{"formula": "2H-MoTe2 (P63/mmc) with Tc on 4.17% of the Mo sites (5.4×10²⁰ cm⁻³)", "case": "bulk layered crystal, periodic array of neutral dopants, at the undoped r2SCAN+rVV10 lattice, site symmetry mm2, no spin-orbit coupling", "xc": "LAK on r2SCAN+rVV10 geometries", "remark": "not checked against measurements; another form is close in energy, and other methods may prefer it", "energy of the conduction valley at K relative to the band edge (undoped host) [eV]": 0.172, "change on doping in the energy of the conduction valley at K relative to the band edge [eV]": 0.007, "depth of the valence valley at K below the valence band edge (undoped host) [eV]": 0.025, "change on doping in the depth of the valence valley at K below the valence band edge [eV]": -0.010}
{"formula": "S-site-doped 2H-MoS2 (P63/mmc) with an atomic ratio Cl/(S + Cl) of 1.56% (5.8×10²⁰ cm⁻³)", "case": "bulk, supercell with neutral dopants, fixed undoped r2SCAN+rVV10 lattice, Wyckoff site symmetry m, spin-orbit coupling omitted", "xc": "LAK on r2SCAN+rVV10 geometries", "remark": "not checked against measurements; another form is close in energy, and other methods may prefer it", "energy of the conduction valley at K relative to the band edge (undoped host) [eV]": 0.038, "change on doping in the energy of the conduction valley at K relative to the band edge [eV]": 0.025}